formula  symmetry  case  method  remark  result
gaseous Y(OH)  -  name: hydroxoyttrium  ωB97M-V//ωB97X-D3(BJ)  not checked against measurements  IP_vert 6.22 eV; adiabatic ionization energy 6.19 eV
initially clean bixbyite In$_{2}$O$_{3}$(111) with 4.5 adsorbed H atoms per nm²  -  removal of one surface atom as H2O(g), 1.78 nm² slab cell  RPBE//r2SCAN+rVV10  not checked against measurements; a rebuilt layer, which a real surface needn't reach; an upper bound; electrons probably enter the slab's conduction band, so it's sensitive to the cell and method  energy cost of removal at the easiest site found, with any ligands abstracted from the surface 0.56 eV
α-aluminium oxide  -  complex of an Al vacancy defect and a Cl atom occupying an O lattice site, charge +1, spin 1/2, about C1 symmetry, nucleus: Al with 6 O at 1.81 to 2.01 Å, 1.92 Å from the atom with the most spin  PBEsol on HSE06 geometries  the ground state is unsure; the isotropic part lacks core polarization  isotropic ²⁷Al HFCC -12.9 MHz; ²⁷Al dipolar hyperfine coupling b (A$_{∥}$ = a$_{iso}$ + 2b) 0.59 MHz
W(CH$_{3}$)$_{2}$(CH)* dissociation into W(CH$_{3}$)$_{2}$* and CH* on W(110)  -  -  RPBE//rev-vdW-DF2  the saddle has no imaginary mode on a rigid slab; the barrier may be too low, as DFT didn't follow the whole path  activation barrier relative to the adsorbed reactant 0.51 eV
reaction Ru(acac)2(CO)2* → Ru(acac)2(CO)* + CO* on Ru(0001) precovered with 5.7 NH per nm²  -  1.59 nm² cell, acac: acetylacetonate  harmonic transition-state theory on rev-vdW-DF2  this method missed its lab check on clean surfaces' barriers; any barrier to entering the layer is left out; may be too fast, as any rise to the separated fragments isn't counted  common logarithm of the reaction probability per surface collision from the gas phase at 300 °C, layer blocking not included 0.0
amorphous In-Zn mixed oxide with a molar In-to-Zn ratio of 1:2  -  Zn atom (bonded to 4 O; 3.80 Å from the defect) at an O vacancy holding one H (charge +1; as H on metal; the missing O was bonded to 2 In and 2 Zn; nearest metals Zn at 1.9 Å, In at 2.1 Å, In at 2.3 Å, Zn at 2.9 Å and Zn at 3.5 Å)  HSE06 on r2SCAN geometries  such values missed their lab check; a learned potential made the glass  C_Q(⁶⁷Zn) 19.1 MHz
B in place of one Si atom 5.4 Å below the Si-terminated C49-TiSi2(021) surface  -  axes a < c < b  RPBE on rescaled rev-vdW-DF2 geometries  the same calculation in rev-vdW-DF2 missed its lab check on pure metals; the real surface would probably be partly covered by its own adatoms  substitutional incorporation energy (B source: gaseous BH$_{3}$ minus 3/2 H$_{2}$, Si sink: crystalline Si) -0.32 eV
the aqueous conversion of [CrF3(OH)2(H2O)]²⁻ (octahedral, quartet) to [CrF3(OH)2]²⁻ (square pyramidal, quartet)  -  balanced by liquid water  LC-ωPBE-D3(BJ)/SMD//B3LYP-D4 with no outer waters  not checked against measurements  standard free energy change ΔG° at 25 °C 13.8 kJ mol⁻¹
HfCp(NMe2)3 adsorbed on fluorinated monoclinic HfO2(001), with 7.6 bridging F per nm²  -  adsorbed without dissociation, 0.95/nm²  HSE06-D3//r2SCAN+rVV10  not checked against measurements; one of several forms of this termination; the surface is metastable, as it has a lower form  adsorption energy (negative if bound) -2.36 eV
methylated amorphous SiO2 (a model of SiOCH), with 2.8 Si-CH3 and 1.4 OH per nm²  -  trimethylaluminium adsorbed, 1.45 nm² cell  transition-state theory on ωB97M-V//r2SCAN+rVV10  not checked against measurements; one patch of a glass that a learned potential made; the slab may have a lower form  Arrhenius desorption activation energy of the intact molecule at 250 °C 0.89 eV; log10[k$_{des}$,mol (s⁻¹)] at 150 °C 7.3; log10[k$_{des}$,mol (s⁻¹)] at 250 °C 9.3; log10[k$_{des}$,mol (s⁻¹)] at 350 °C 10.7; log10[k$_{des}$,mol (s⁻¹)] at 450 °C 11.6
BAs  F-43m  slip by 1/2[1-10] on (111), in the shuffle set  r2SCAN  not checked against measurements  unstable stacking fault energy γ$_{usf}$ with relaxation only normal to the slip plane 3134 mJ/m²; position of the unstable stacking fault as a fraction of the slip vector (normal relaxation only) 0.5; ideal shear strength (atoms relaxed only normal to the slip plane) 32.08 GPa
clean Cu(111) surface  -  RuO4 adsorbed on a full inhibitor layer of HCOOH (bound by HCOOH → CHO2* + ½ H2; 6.7 per nm²), in-plane cell area 1.48 nm²  r2SCAN+rVV10  the inhibitors move aside, over an unknown barrier  shortest O–Cu distance between the molecule and the surface (O in the molecule, Cu in the surface) 2.00 Å; height of the precursor Ru atom above the topmost heavy atom of the undisturbed layer 0.7 Å; Bader net charge of the adsorbate -0.81 e
diffusion of the Si self-interstitial in bulk tetragonal WSi2  -  -  r2SCAN  this method missed its lab check  activation barrier for migration 0.44 eV
bare Ru(0001) surface relative to amorphous HfO$_{2}$ with 6.7 OH nm⁻²  -  initial uptake of bis(ethylcyclopentadienyl)ruthenium after the inhibitor 3-hexyne (100 Pa; a full layer wherever it stays), precursor pressure of 10 Pa  transition-state theory on r2SCAN+rVV10 (no better than guessing on published processes)  this method missed its lab check on sticking probabilities; first steps on ideal surfaces, not a film's selectivity; one patch of a glass that a learned potential made; the limits are for a further step that takes 1 s or no time; this approach missed its lab check on selectivity; uptake on Ru(0001) is rough  lower limit of log10 of the uptake-rate ratio Ru(0001)/HfO$_{2}$ at 150 °C -16.7; log10(uptake rate on Ru(0001) / uptake rate on HfO$_{2}$) at 150 °C, upper limit -1.3
bare Si(100) slab with p(2×2) dimer buckling  -  Ga atom (bonded to 3 C, and to Si of the surface) of intact adsorbed GaMe3, θ = 0.85 nm⁻²  PBEsol ΔSCF on r2SCAN+rVV10 geometries  not checked against measurements; at best metastable, as a reacted form is lower  Ga 2p3/2 CLS (ref. Ga bound to 3 C in GaMe3 gas) -2.98 eV
gaseous GaO(OH)  -  name: hydroxooxogallium  binary-encounter-Bethe (BEB) theory on Hartree-Fock orbitals with an ωB97M-V threshold  not checked against measurements  peak total electron-impact ionisation cross-section 6.39 Å²; electron energy at the ionization cross section maximum 91 eV
gas-phase reaction MoF$_{2}$(OH)⁻ → MoF(OH) + F⁻  -  -  ωB97M-V//ωB97X-D3(BJ)  not checked against measurements; a ground state's spin is unsure  dissociation energy D_0 3.15 eV
zinc-blende Si$_{0.5}$Ge$_{0.5}$  -  Cu atom occupying a Si lattice site, an ordered alloy, charge 0, spin 1/2, about Cs symmetry, nucleus: Ge with 1 Cu at 2.33 Å and 3 Si at 2.38 to 2.41 Å, 3.85 Å from the atom with the most spin  DD-PBE0 on HSE06 geometries  not the lowest state that a search found; not HSE06's ground state; probably depends on the cell's size; a mean over unlike nuclei or directions; sensitive to the k-mesh  Voronoi atomic spin population ρ 0.066 electrons
the aqueous equilibrium [Pb(H2O)6]²⁺ + NO3⁻ ⇌ [Pb(NO3)(H2O)4]⁺ + 2 H2O  -  ligand, in any protonation state: nitrate  ωB97M-V/C-PCM//B3LYP-D4 with no outer waters  the same calculation in ωB97M-V/SMD missed its lab check  common logarithm of the equilibrium binding constant at 25 °C 1.1
reaction of Si(OH)$_{3}$-OH with HF in water that breaks the Si-O bond  -  plus 3 explicit H2O, etchant conc. 1 M, proceeding associatively  PBE0-D3(BJ)/SMD//B3LYP-D4  this method missed its lab check  ΔG‡(25 °C, largest rise from reactants or any earlier minimum) 66.2 kJ mol⁻¹; log10 k (Eyring, per bond, k in s⁻¹, 25 °C, 1 M etchant) 1.2
rhodium silicide Rh$_{2}$Si  Pnma  -  optB88-vdW//rev-vdW-DF2  -  formation energy per atom -0.6 eV per atom
HCl* → Cl* + H* on Si-terminated Mo$_{3}$Si(110)  -  -  harmonic transition-state theory on RPBE//rev-vdW-DF2  the saddle is mainly another motion than the bond's breaking; the reactant is unbound in this method, so this means little  log10 of the forward rate coefficient in s⁻¹ at 200 °C 13.0; log10 of the forward rate coefficient in s⁻¹ at 300 °C 13.1; log10 of the forward rate coefficient in s⁻¹ at 400 °C 13.1
gas-phase ligand exchange Mo(CH2CHCH2)Cp(CO)2 + Zn(C2H5)2 → Mo(C2H5)Cp(CO)2 + Zn(CH2CHCH2)(C2H5)  -  -  ωB97X-D3(BJ)  -  ΔS$_{TS}$ (298 K, 1 bar, singlet, step 2 of 2, vs. separated reactants) -205.2 J/(mol K); ΔZPVE (TS minus isolated reactants, singlet PES, step 2 of 2) 1.4 kJ mol⁻¹
gas-phase reaction Al(tBu)3 → AlH(tBu)2 + Me2C=CH2  -  -  transition-state theory on r2SCAN-D4//PBE0-D3(BJ)  not checked against measurements  log10 k∞ (s⁻¹) at 200 °C 1.2; log10 k∞ (s⁻¹) at 300 °C 3.3; log10 k∞ (s⁻¹) at 400 °C 4.8